Computed values

1. (11-20) ordered AlP0.5Sb0.5 surface (R3m, rhombohedral), 10.3 Å film: DFT-PBE ionization potential (IP) 4.8 eV
2. (11-20) B4 MgSe surface, 8.4 Å film: DFT (LDA) ionization potential (IP) 6.5 eV
3. BiSbSe2Te (R3m, rhombohedral), ultrathin sheet, 1 layer: HSE03 (remark: doubtful: the run may have ended in a false, metastable or unconverged electronic or spin state) ionization potential (IP) 5.9 eV
4. thallium bismuth selenide TlBiSe2 (R-3m, rhombohedral), (11-20) slab, 4.3 Å film: DFT-PBE ionization potential (IP) 4.9 eV